With DFT-r2SCAN, we obtain for the 7 O atoms (those within 4 Å of the defect) at an O vacancy (charge +2; the missing O was bonded to 2 In and 2 Zn; nearest metals Zn at 2.3 Å, Zn at 3.1 Å, In at 3.1 Å and In at 3.2 Å) in a-InGaZnO<sub>4</sub> at a low density of 5.24 g/cm³ (remark: not checked against measurements; a learned potential made the glass; without the cell's charged background, about 0.2 eV higher per unit of positive charge) a mean initial-state chemical shift in O 1s binding energy with respect to the same sites in the defect-free host of -0.33 eV.

Calculations on the 13 O atoms (those within 4 Å of the defect) at interstitial H (charge -1; as H on metal; nearest metals Zn at 1.7 Å, In at 2.0 Å, Ga at 2.9 Å, Zn at 2.9 Å and Zn at 3.2 Å) in amorphous multicomponent oxide with In, Ga and Zn cations in a mole ratio of 3:1:2 with DFT-r2SCAN (remark: not checked against measurements; a learned potential made the glass; usually not the lowest form at this charge; without the cell's charged background, about 0.2 eV higher per unit of positive charge) yield a mean initial-state chemical shift in O 1s binding energy with respect to the same sites in the defect-free host of 0.00 eV.

Calculations on the 11 O atoms (those within 4 Å of the defect) at an O vacancy (charge +2; the missing O was bonded to 4 In; nearest metals In at 2.2 Å, In at 2.5 Å, In at 2.6 Å, In at 2.6 Å and Zn at 2.9 Å) in non-crystalline In-Zn oxide of metal composition In:Zn = 1:3 with DFT-r2SCAN (remark: not checked against measurements; a learned potential made the glass; without the cell's charged background, about 0.2 eV higher per unit of positive charge) yield a mean initial-state chemical shift in O 1s binding energy with respect to the same sites in the defect-free host of 0.31 eV.

Calculations on the 12 O atoms (those within 4 Å of the defect) at interstitial H (charge -1; as H on metal; nearest metals In at 2.0 Å, Ga at 2.1 Å, In at 2.2 Å, Ga at 2.6 Å and Ga at 3.0 Å) in amorphous multicomponent oxide with In, Ga and Zn cations in a mole ratio of 2:2:1 with DFT-r2SCAN (remark: not checked against measurements; a learned potential made the glass; usually not the lowest form at this charge; without the cell's charged background, about 0.2 eV higher per unit of positive charge) yield a mean initial-state chemical shift in O 1s binding energy with respect to the same sites in the defect-free host of -0.17 eV.

With DFT-r2SCAN, we obtain for the 11 non-hydroxyl O atoms (those within 4 Å of the defect) at interstitial H (charge -1; as a hydroxyl; nearest metals Ga at 2.4 Å, Ga at 2.4 Å, In at 2.5 Å, In at 2.6 Å and Ga at 3.0 Å) in amorphous In-Ga oxide (In:Ga = 1:5) (remark: not checked against measurements; a learned potential made the glass; metals trap two of the electrons, and in HSE06 such forms are almost never as stable as charge +1; without the cell's charged background, about 0.2 eV higher per unit of positive charge) a mean initial-state chemical shift in O 1s binding energy with respect to the same sites in the defect-free host of -0.18 eV.

With DFT-r2SCAN, we obtain for the 16 O atoms (those within 4 Å of the defect) at an O vacancy holding two H (charge 0; as two H on metals; the missing O was bonded to 3 Ga; nearest metals Ga at 1.6 Å, Ga at 1.8 Å, Ga at 2.7 Å, Ga at 2.8 Å and Ga at 3.4 Å) in amorphous Ga<sub>2</sub>O<sub>3</sub> (a-Ga<sub>2</sub>O<sub>3</sub>) (remark: not checked against measurements; a learned potential made the glass) a mean initial-state chemical shift in O 1s binding energy with respect to the same sites in the defect-free host of 0.04 eV.

Calculations on the 10 O atoms (those within 4 Å of the defect) at interstitial H (charge -1; as H on metal; nearest metals Zn at 1.7 Å, In at 1.9 Å, Zn at 2.5 Å, Zn at 3.2 Å and In at 3.3 Å) in non-crystalline In-Zn oxide of metal composition In:Zn = 1:1 with DFT-r2SCAN (remark: not checked against measurements; a learned potential made the glass; usually not the lowest form at this charge; without the cell's charged background, about 0.2 eV higher per unit of positive charge) yield a mean initial-state chemical shift in O 1s binding energy with respect to the same sites in the defect-free host of -0.10 eV.

Calculations on the 12 O atoms (those within 4 Å of the defect) at an O vacancy (charge 0; the missing O was bonded to 1 Ga and 3 Zn; nearest metals Zn at 1.5 Å, Ga at 1.5 Å, Zn at 2.0 Å, Zn at 2.3 Å and Zn at 3.4 Å) in amorphous multicomponent oxide with In, Ga and Zn cations in a mole ratio of 1:3:6 with DFT-r2SCAN (remark: not checked against measurements; a learned potential made the glass) yield a mean initial-state chemical shift in O 1s binding energy with respect to the same sites in the defect-free host of 0.04 eV.

With DFT-r2SCAN, we obtain for the 12 O atoms (those within 4 Å of the defect) at an O vacancy (charge 0; the missing O was bonded to 2 In, 1 Ga and 1 Zn; nearest metals Zn at 1.7 Å, Ga at 1.7 Å, In at 2.6 Å, In at 3.0 Å and In at 3.7 Å) in amorphous In-Ga-Zn oxide (In:Ga:Zn = 3:2:1) (remark: not checked against measurements; a learned potential made the glass) a mean initial-state chemical shift in O 1s binding energy with respect to the same sites in the defect-free host of -0.02 eV.

With DFT-r2SCAN, we obtain for the 15 O atoms (those within 4 Å of the defect) at an O vacancy holding one H (charge +1; as H on metal; the missing O was bonded to 4 Zn; nearest metals Zn at 1.8 Å, Zn at 2.0 Å, Zn at 2.5 Å, Zn at 3.0 Å and Ga at 3.0 Å) in non-crystalline Ga-Zn oxide of metal composition Ga:Zn = 1:2 (remark: not checked against measurements; a learned potential made the glass; without the cell's charged background, about 0.2 eV higher per unit of positive charge) a mean initial-state chemical shift in O 1s binding energy with respect to the same sites in the defect-free host of 0.02 eV.

Calculations on the model's 10 O atoms bonded to four Zn in the amorphous InGaZn4O7 in a stack of bilayer of a-Al<sub>2</sub>O<sub>3</sub> on top of a-InGaZn<sub>4</sub>O<sub>7</sub> with PBEsol on HSE06 geometries (remark: atoms' shifts narrowly missed their lab check; one small model of the interface) yield a mean initial-state ΔBE(O 1s) relative to the a-InGaZn<sub>4</sub>O<sub>7</sub> interior average of 0.06 eV, a minimum O 1s binding-energy shift in the initial-state approximation, referenced to the mean line inside the amorphous InGaZn<sub>4</sub>O<sub>7</sub> layer of -0.66 eV and a maximum initial-state O 1s core-level shift relative to the mean line inside the amorphous InGaZn<sub>4</sub>O<sub>7</sub> of 0.86 eV.

Calculations on the 84 O atoms in amorphous multicomponent oxide with In, Ga and Zn cations in a mole ratio of 1:1:4 (defect-free quenched configuration #3) with DFT-r2SCAN (remark: not checked against measurements; a learned potential made the glass) yield an average initial-state chemical shift in O 1s binding energy for the 4 atoms coordinated to 2 Ga and 1 Zn, with respect to the mean over all oxygen atoms of 0.27 eV, an average initial-state chemical shift in O 1s binding energy for the 6 atoms coordinated to 1 Ga and 2 Zn, with respect to the mean over all oxygen atoms of -0.25 eV, an average initial-state chemical shift in O 1s binding energy for the 9 atoms coordinated to 1 Ga and 3 Zn, with respect to the mean over all oxygen atoms of -0.08 eV, a mean O 1s core-level binding-energy shift for the 5 sites with 2 In, 1 Ga and 1 Zn nearest neighbors (initial state, relative to the mean of all O sites) of 0.19 eV, an average initial-state chemical shift in O 1s binding energy for the 7 atoms coordinated to 2 In and 2 Zn, with respect to the mean over all oxygen atoms of 0.12 eV and a mean O 1s core-level binding-energy shift for the 8 sites with 1 In, 1 Ga and 1 Zn nearest neighbors (initial state, relative to the mean of all O sites) of -0.15 eV.

With DFT-r2SCAN, we obtain for the 13 non-hydroxyl O atoms (those within 4 Å of the defect) at interstitial H (charge -1; as a hydroxyl; nearest metals Ga at 2.4 Å, In at 2.5 Å, Ga at 2.8 Å, Ga at 2.9 Å and In at 3.0 Å) in amorphous multicomponent oxide with In, Ga and Zn cations in a mole ratio of 1:2:1 (remark: not checked against measurements; a learned potential made the glass; it may ionize in a larger cell; metals trap two of the electrons, and in HSE06 such forms are almost never as stable as charge +1; includes a lasting rearrangement of the glass; without the cell's charged background, about 0.2 eV higher per unit of positive charge) a mean initial-state chemical shift in O 1s binding energy with respect to the same sites in the defect-free host of -0.01 eV.

With DFT-r2SCAN, we obtain for the 12 non-hydroxyl O atoms (those within 4 Å of the defect) at interstitial H (charge +1; as a hydroxyl; nearest metals In at 2.5 Å, In at 2.6 Å, In at 2.6 Å, In at 2.9 Å and In at 3.1 Å) in amorphous multicomponent oxide with In, Ga and Zn cations in a mole ratio of 10:1:1 (remark: not checked against measurements; a learned potential made the glass; without the cell's charged background, about 0.2 eV higher per unit of positive charge) a mean initial-state chemical shift in O 1s binding energy with respect to the same sites in the defect-free host of -0.05 eV.

Calculations on the model's 7 O atoms bonded to two Al and one Ga in the amorphous Al2O3 in a stack of amorphous Al<sub>2</sub>O<sub>3</sub> on the (-201) surface of β-Ga<sub>2</sub>O<sub>3</sub> with PBEsol on HSE06 geometries (remark: atoms' shifts narrowly missed their lab check; one small model of the interface; the glass has partly ordered; includes this model's interface dipole) yield a mean initial-state O 1s binding-energy shift (relative to the mean line inside the β-Ga2O3) of -0.44 eV, a lowest initial-state O 1s binding-energy shift (relative to the mean line inside the β-Ga2O3) of -0.95 eV and a highest initial-state O 1s binding-energy shift (relative to the mean line inside the β-Ga2O3) of 0.16 eV.

With DFT-r2SCAN, we obtain for the 12 O atoms (those within 4 Å of the defect) at an O vacancy (charge +2; the missing O was bonded to 3 In and 1 Zn; nearest metals In at 2.3 Å, In at 2.7 Å, Zn at 2.7 Å, In at 2.8 Å and In at 3.4 Å) in amorphous In-Ga-Zn oxide (In:Ga:Zn = 5:1:3) (remark: not checked against measurements; a learned potential made the glass; includes a lasting rearrangement of the glass; without the cell's charged background, about 0.2 eV higher per unit of positive charge) a mean initial-state chemical shift in O 1s binding energy with respect to the same sites in the defect-free host of -0.03 eV.

With DFT-r2SCAN, we obtain for the 9 non-hydroxyl O atoms (those within 4 Å of the defect) at interstitial H (charge +1; as a hydroxyl; nearest metals Zn at 2.5 Å, Zn at 2.7 Å, Zn at 2.8 Å, In at 2.9 Å and Ga at 3.6 Å) in amorphous In-Ga-Zn oxide (In:Ga:Zn = 4:2:3) (remark: not checked against measurements; a learned potential made the glass; without the cell's charged background, about 0.2 eV higher per unit of positive charge) a mean initial-state chemical shift in O 1s binding energy with respect to the same sites in the defect-free host of 0.14 eV.

Calculations on the model's 42 O atoms bonded to three Hf in the amorphous HfO2 in a stack of HfO2/SiO2 on Si0.75Ge0.25(001) strained to Si with PBEsol on HSE06 geometries (remark: atoms' shifts narrowly missed their lab check; one small model of the interface; the alloy is an ordered stand-in; includes this model's interface dipole) yield a mean O 1s binding energy shift in the initial-state approximation with respect to the average line position within the amorphous SiO<sub>2</sub> on top of the channel of -0.08 eV, a lowest O 1s binding energy shift in the initial-state approximation with respect to the average line position within the amorphous SiO<sub>2</sub> on top of the channel of -0.51 eV and a highest O 1s binding-energy shift in the initial-state approximation, referenced to the average inside the amorphous SiO<sub>2</sub> on top of the channel of 0.45 eV.

Calculations on the 8 non-hydroxyl O atoms (those within 4 Å of the defect) at interstitial H (charge +1; as a hydroxyl; nearest metals In at 2.5 Å, Zn at 2.5 Å, Zn at 2.5 Å, Ga at 2.9 Å and In at 3.2 Å) in amorphous In-Ga-Zn oxide (In:Ga:Zn = 1:1:2) with DFT-r2SCAN (remark: not checked against measurements; a learned potential made the glass; without the cell's charged background, about 0.2 eV higher per unit of positive charge) yield a mean initial-state chemical shift in O 1s binding energy with respect to the same sites in the defect-free host of 0.03 eV.

Calculations on the 11 non-hydroxyl O atoms (those within 4 Å of the defect) at interstitial H (charge +1; as a hydroxyl; nearest metals In at 2.7 Å, Ga at 2.7 Å, In at 2.7 Å, In at 2.8 Å and In at 2.9 Å) in amorphous multicomponent oxide with In, Ga and Zn cations in a mole ratio of 4:1:1 with DFT-r2SCAN (remark: not checked against measurements; a learned potential made the glass; without the cell's charged background, about 0.2 eV higher per unit of positive charge) yield a mean initial-state chemical shift in O 1s binding energy with respect to the same sites in the defect-free host of 0.16 eV.

With PBEsol on HSE06 geometries, we obtain for the model's 57 O atoms bonded to three Al in the amorphous Al2O3 in a stack of orthorhombic HfO<sub>2</sub>(100) film on an amorphous Al<sub>2</sub>O<sub>3</sub> substrate (remark: atoms' shifts narrowly missed their lab check; one small model of the interface; the band offset between the layers probably has the wrong sign) a mean initial-state O 1s binding-energy shift (relative to the mean line inside the orthorhombic HfO2) of -0.24 eV, a lowest initial-state O 1s binding-energy shift (relative to the mean line inside the orthorhombic HfO2) of -1.04 eV and a highest initial-state O 1s binding-energy shift (relative to the mean line inside the orthorhombic HfO2) of 0.70 eV.

With PBEsol on HSE06 geometries, we obtain for the model's 6 O atoms bonded to four Al in the amorphous Al2O3 in a stack of amorphous Al2O3 on amorphous Si3N4 (remark: atoms' shifts narrowly missed their lab check; one small model of the interface) a mean initial-state ΔBE(O 1s) relative to the a-Al<sub>2</sub>O<sub>3</sub> interior average of 0.26 eV, a minimum O 1s binding-energy shift in the initial-state approximation, referenced to the mean line inside the amorphous Al<sub>2</sub>O<sub>3</sub> layer of -0.33 eV and a maximum initial-state O 1s core-level shift relative to the mean line inside the amorphous Al<sub>2</sub>O<sub>3</sub> of 0.66 eV.

Calculations on the model's 11 O atoms bonded to one Ga, one In and one Zn in the amorphous InGa3Zn2O8 in a stack of amorphous Al2O3 on amorphous InGa3Zn2O8 with PBEsol on HSE06 geometries (remark: atoms' shifts narrowly missed their lab check; one small model of the interface) yield a mean initial-state ΔBE(O 1s) relative to the a-InGa<sub>3</sub>Zn<sub>2</sub>O<sub>8</sub> interior average of -0.25 eV, a minimum O 1s binding-energy shift in the initial-state approximation, referenced to the mean line inside the amorphous InGa<sub>3</sub>Zn<sub>2</sub>O<sub>8</sub> layer of -0.65 eV and a maximum initial-state O 1s core-level shift relative to the mean line inside the amorphous InGa<sub>3</sub>Zn<sub>2</sub>O<sub>8</sub> of 0.06 eV.

Calculations on the 10 O atoms (those within 4 Å of the defect) at an O vacancy holding one H (charge +1; as H on metal; the missing O was bonded to 1 In, 1 Ga and 1 Zn; nearest metals Ga at 1.8 Å, Zn at 2.0 Å, In at 2.5 Å, Zn at 3.3 Å and In at 3.8 Å) in amorphous multicomponent oxide with In, Ga and Zn cations in a mole ratio of 5:1:6 with DFT-r2SCAN (remark: not checked against measurements; a learned potential made the glass; without the cell's charged background, about 0.2 eV higher per unit of positive charge) yield a mean initial-state chemical shift in O 1s binding energy with respect to the same sites in the defect-free host of 0.00 eV.

Calculations on the 10 O atoms (those within 4 Å of the defect) at interstitial H (charge -1; as H on metal; nearest metals Zn at 1.7 Å, Zn at 1.9 Å, Zn at 2.3 Å, Zn at 2.6 Å and Zn at 3.1 Å) in non-crystalline In-Zn oxide of metal composition In:Zn = 1:5 with DFT-r2SCAN (remark: not checked against measurements; a learned potential made the glass; usually not the lowest form at this charge; without the cell's charged background, about 0.2 eV higher per unit of positive charge) yield a mean initial-state chemical shift in O 1s binding energy with respect to the same sites in the defect-free host of -0.05 eV.

With PBEsol on r2SCAN geometries, we obtain for the model's 10 O atoms bonded to four Al in the amorphous Al2O3 in a stack of amorphous Al2O3 between Mo(110) electrodes (remark: atoms' shifts narrowly missed their lab check; one small model of the interface; the stack has a lower, rebuilt form; the shift's zero is unsure by a few tenths of an eV) an average O 1s binding energy shift without final-state screening, with zero at the mean line in amorphous Al<sub>2</sub>O<sub>3</sub> at a distance of 3 to 5.5 Å from the metal of 0.16 eV, a lowest O 1s binding energy shift in the initial-state approximation, relative to the average binding energy in amorphous Al<sub>2</sub>O<sub>3</sub> at 3–5.5 Å from the metal of -0.45 eV and a maximum initial-state contribution to the O 1s binding-energy shift, measured from the mean line 3 to 5.5 Å into the amorphous Al<sub>2</sub>O<sub>3</sub> from the metal of 0.76 eV.

With PBEsol on HSE06 geometries, we obtain for the model's 2 O atoms bonded to two In and one Zn in the amorphous InGaZnO4 in a stack of bilayer of a-SiO<sub>2</sub> on top of a-InGaZnO<sub>4</sub> (remark: atoms' shifts narrowly missed their lab check; one small model of the interface) a mean initial-state ΔBE(O 1s) relative to the a-InGaZnO<sub>4</sub> interior average of -0.31 eV, a minimum O 1s binding-energy shift in the initial-state approximation, referenced to the mean line inside the amorphous InGaZnO<sub>4</sub> layer of -0.34 eV and a maximum initial-state O 1s core-level shift relative to the mean line inside the amorphous InGaZnO<sub>4</sub> of -0.29 eV.